r2SCAN + a Boltzmann size-effect model gives L12 ScIr₃ (J ⟂ [100] within the (001) surface plane, single crystal, Fuchs-Sondheimer-type diffuse surfaces with p = 0) (remark: not checked against measurements; its bulk resistivity comes from a calculation that missed its lab check) a 295 K resistivity of a square nanowire, 5 nm × 5 nm cross-section of 36.1 μΩ-cm, a 295 K resistivity of a square nanowire, 10 nm × 10 nm cross-section of 28.6 μΩ-cm and a 295 K resistivity of a square nanowire, 20 nm × 20 nm cross-section of 24.8 μΩ-cm.
r2SCAN + a Boltzmann size-effect model gives Ti₂PbC MAX phase (J ∥ [1̄21̄0] on (101̄0), single crystal, Fuchs-Sondheimer-type diffuse surfaces with p = 0) (remark: not checked against measurements; its bulk resistivity comes from a calculation that missed its lab check) a 295 K resistivity of a square nanowire, 5 nm × 5 nm cross-section of 29.5 μΩ-cm, a 295 K resistivity of a square nanowire, 10 nm × 10 nm cross-section of 21.9 μΩ-cm and a 295 K resistivity of a square nanowire, 20 nm × 20 nm cross-section of 18.1 μΩ-cm.
r2SCAN + a Boltzmann size-effect model predicts that the Mo-Ir compound MoIr₃ (P6₃/mmc, no. 194) (J ⟂ [112̄0] within the (0001) surface plane, single crystal, Fuchs-Sondheimer-type diffuse surfaces with p = 0) (remark: not checked against measurements; its bulk resistivity comes from a calculation that missed its lab check) has a 295 K resistivity of a square nanowire, 5 nm × 5 nm cross-section of 30.5 μΩ-cm, a 295 K resistivity of a square nanowire, 10 nm × 10 nm cross-section of 22.9 μΩ-cm and a 295 K resistivity of a square nanowire, 20 nm × 20 nm cross-section of 18.8 μΩ-cm.
r2SCAN + a Boltzmann size-effect model predicts that L12 HfRh₃ (single-crystalline, specularity parameter p = 0, average over crystal orientations) (remark: not checked against measurements; its bulk resistivity comes from a calculation that missed its lab check) has a 295 K resistivity of a square nanowire, 5 nm × 5 nm cross-section of 26.6 μΩ-cm, a 295 K resistivity of a square nanowire, 10 nm × 10 nm cross-section of 18.8 μΩ-cm, a 295 K resistivity of a square nanowire, 20 nm × 20 nm cross-section of 14.9 μΩ-cm and a 295 K resistivity of a square nanowire, 50 nm × 50 nm cross-section of 12.5 μΩ-cm.